crystal  system  method  remark  result
wurtzite AlN co-doped with Ca (16.7% of cation sites) and Ti (16.7% of cation sites)  (0001) film under +1% biaxial strain, one quasirandom Al32Ca8Ti8N48 supercell, lowest of the unconstrained polarization-reversal paths found, 48 f.u. reversed  HSE06 on r²SCAN+rVV10 geometries  not checked against measurements  transition-state energy for polarization switching, relative to the initial polar state 44.8 meV per formula unit
strontium-doped Hf0.5Zr0.5O2 in the polar Pca2_1 phase, Sr on 3.12% of cation sites with compensating V_O on 1.56% of O sites  ε = 0% (biaxial), (111) film, Zr16Hf15SrO63 SQS supercell, uniform P reversal along the tetragonal-mediated path  DFT (LDA)  not checked against measurements  transition-state energy for polarization switching, relative to the initial polar state 51.7 meV per formula unit; energy of the switched state relative to the initial state, with the dopant sites unchanged 27.9 meV per formula unit; P_s = ΔP/2 along the c axis 51.2 μC/cm²
wurtzite ZnO co-doped with Li (16.7% of cation sites) and Sc (16.7% of cation sites)  cell relaxed to zero stress, single Zn32Li8Sc8O48 SQS, all units switched together via the layered hexagonal phase  DFT (LDA)  not checked against measurements  transition-state energy for polarization switching, relative to the initial polar state 28.3 meV per formula unit; energy of the switched state relative to the initial state, with the dopant sites unchanged 3.9 meV per formula unit; P_s = ΔP/2 along the c axis 68.6 μC/cm²
wurtzite-structure ZnO with 8.33% of its cation sites occupied by Cd  uniform switching path through layered-hexagonal, (0001) film, ε_biax = -3%, one quasirandom Zn44Cd4O48 cell  r²SCAN+rVV10  not checked against measurements  transition-state energy for polarization switching, relative to the initial polar state 375.2 meV per formula unit; energy of the switched state relative to the initial state, with the dopant sites unchanged 0.0 meV per formula unit; P_s = ΔP/2 along the c axis 97.2 μC/cm²
aluminum-doped Hf0.5Zr0.5O2 in the polar Pca2_1 phase, Al on 6.25% of cation sites with compensating V_O on 1.56% of O sites  ε = +1% (biaxial), (001) film, Hf15Zr15Al2O63 SQS supercell, uniform P reversal along the tetragonal-mediated path  DFT-PBEsol  not checked against measurements; the tetragonal structure is distorted  transition-state energy for polarization switching, relative to the initial polar state 39.6 meV per formula unit; energy of the switched state relative to the initial state, with the dopant sites unchanged 31.0 meV per formula unit; P_s = ΔP/2 along the c axis 41.0 μC/cm²
scandium-doped Hf0.25Zr0.75O2 in the polar Pca2_1 phase, Sc on 12.5% of cation sites with compensating V_O on 3.12% of O sites  zero stress, single Zr21Hf7Sc4O62 SQS, lowest-energy unconstrained switching path found, 32 f.u. reversed  DFT-r2SCAN  not checked against measurements; its saddle is one of uniform reversal  transition-state energy for polarization switching, relative to the initial polar state 14.1 meV per formula unit
wurtzite GaN co-doped with Mg (16.7% of cation sites) and Zr (16.7% of cation sites)  (0001) film under 0% biaxial strain, one quasirandom Ga32Mg8Zr8N48 supercell, lowest of the unconstrained polarization-reversal paths found, 48 f.u. reversed  DFT-PBEsol  not checked against measurements  transition-state energy for polarization switching, relative to the initial polar state 85.3 meV per formula unit
beryllium-doped HfO2 in the polar Pca2_1 phase, Be on 3.12% of cation sites with compensating V_O on 1.56% of O sites  ε = 0% (biaxial), (111) film, Hf31BeO63 SQS supercell, uniform P reversal along the tetragonal-mediated path  HSE06 on r²SCAN+rVV10 geometries  not checked against measurements; the tetragonal structure is distorted  transition-state energy for polarization switching, relative to the initial polar state 54.9 meV per formula unit
neodymium-doped HfO2 in the polar Pca2_1 phase, Nd on 6.25% of cation sites with compensating V_O on 1.56% of O sites  (111) layer under equibiaxial strain of +2%, one Hf30Nd2O63 special quasi-random cell, domain-wall-free switching through Pbcm with oxygen displaced across the cation layers  HSE06 on r²SCAN+rVV10 geometries  not checked against measurements  transition-state energy for polarization switching, relative to the initial polar state 189.6 meV per formula unit
polar orthorhombic (Pca21) Hf0.5Zr0.5O2 with Al on 3.12% of the cation sites and H on 1.56% of the anion sites  stress-free, one quasi-random Zr16Hf15AlO63H cell, uniform polarization reversal with oxygen crossing the cation planes, through Pbcm  HSE06 on r²SCAN+rVV10 geometries  not checked against measurements  transition-state energy for polarization switching, relative to the initial polar state 178.6 meV per formula unit
lanthanum-doped HfO2 in the polar Pca2_1 phase, La on 6.25% of cation sites with compensating V_O on 1.56% of O sites  (001) film under -2% biaxial strain, one quasirandom Hf30La2O63 supercell, lowest of the unconstrained polarization-reversal paths found, 32 f.u. reversed  DFT-r2SCAN  not checked against measurements  transition-state energy for polarization switching, relative to the initial polar state 30.2 meV per formula unit
polar orthorhombic (Pca21) Hf0.5Zr0.5O2 with Y on 9.38% of the cation sites and V on 9.38% of the cation sites  stress-free, one SQS (Hf13Zr13Y3V3O64), homogeneous switching, polar layers become spacers and spacers become polar  DFT-PBEsol  not checked against measurements; the polar phase is strongly distorted  transition-state energy for polarization switching, relative to the initial polar state 30.8 meV per formula unit; energy of the switched state relative to the initial state, with the dopant sites unchanged 11.0 meV per formula unit; P_s = ΔP/2 along the c axis 40.5 μC/cm²